HSE06 ΔSCF on r²SCAN+rVV10 geometries gives an O atom (in C3H11HfO3Si; bonded to H and Hf; accepting an H bond from O; one of 2 alike) of the adsorbed product of the step Hf-O-H* + SiMe3(NMe2) → Hf-O-SiMe3* + HNMe2 (earlier: HfCl4 binds at O-H and loses Cl as HCl, then H2O replaces the grafted group's Cl with OH, releasing HCl (three times)) on silanol-terminated SiO2 (α-cristobalite, (101) face) with 4.9 single ≡Si–OH sites per nm² (coverage 0.61 per nm²) (remark: its lab check passed, but had no case like this; the product may have lower forms) an O 1s BE (vs. E_vac of the adsorbate-free surface, one-point calibration to experiment) of 537.63 eV and an O 1s BE shift from the substrate signal of -0.33 eV.

HSE06 ΔSCF on r²SCAN+rVV10 geometries gives a surface O atom (bonded to 2 Hf, and to Ga of the adsorbate; level with the adsorbate-free surface's top heavy atom) beside intact adsorbed GaMe3 on bare monoclinic HfO2(-111) (coverage 0.76 per nm²) (remark: its lab check passed, but had no case like this) an O 1s BE (vs. E_vac of the adsorbate-free surface, one-point calibration to experiment) of 534.86 eV and an O 1s BE shift from the substrate signal of -0.62 eV.

HSE06 ΔSCF on r²SCAN+rVV10 geometries gives an O atom (in CH3O3S, which has no bond to the surface; bonded to S; accepting 2 H bonds from O) of reacted MeSO3H (split into CH3O3S (with no bond to the surface) and H (on O)) on hydroxyl-terminated α-Al2O3(0001) at a bridging OH coverage of 15.3 nm⁻² (coverage 0.73 per nm²) (remark: its lab check passed, but had no case like this; other products may be lower) an O 1s BE (vs. E_vac of the adsorbate-free surface, one-point calibration to experiment) of 536.09 eV and an O 1s BE shift from the substrate signal of 1.93 eV.